ScMnAu4 [P4/mmm] was studied in PBEsol+SOC, where its density of states within about 0.4 eV of the Fermi level equals 0.371 states/eV per atom, its largest spin moment on one atom equals 3.875 μB and its largest orbital moment on one atom, in size equals 0.014 μB.